Computed values

1. HgGa4Sb4Te in R3m: HSE06 with spin-orbit coupling where it matters, at 300 K density-of-states mass of the electrons in HSE06 0.03 mₑ
2. SrIn2As2 in P63/mmc: HSE06 with spin-orbit coupling where it matters, at 300 K density-of-states mass of the electrons in HSE06 0.04 mₑ
3. In2S3 in R-3c: HSE06 with spin-orbit coupling where it matters, at 300 K density-of-states mass of the electrons in HSE06 0.11 mₑ
4. AlAs8In7 in F-43m: HSE06 with spin-orbit coupling where it matters, at 300 K density-of-states mass of the electrons in HSE06 0.04 mₑ
5. Cl4KTl in I4_1/a: HSE06 with spin-orbit coupling where it matters, at 300 K density-of-states mass of the electrons in HSE06 0.66 mₑ
6. LiSrBi in Pnma, carriers: both: HSE06 with spin-orbit coupling where it matters, at 300 K density-of-states mass of the electrons in HSE06 0.72 mₑ, density-of-states mass of the holes in HSE06 0.20 mₑ
7. As4Ca3Ge2 in P2_1/c: HSE06 with spin-orbit coupling where it matters, at 300 K density-of-states mass of the electrons in HSE06 1.30 mₑ